When P on Ga's site in zinc-blende GaP (F-43m) (charge +1, spin 1/2, about C3v symmetry, nucleus: P with 4 P at 2.25 to 2.57 Å, part of the defect, 2.57 Å from the atom with the most spin) is calculated with DFT-HSE06 (remark: the isotropic part lacks core polarization), the principal ³¹P hyperfine value (smallest in size) is 2238 MHz, the principal ³¹P hyperfine value (middle in size) is 2238 MHz and the principal ³¹P hyperfine value (largest in size) is 2325 MHz.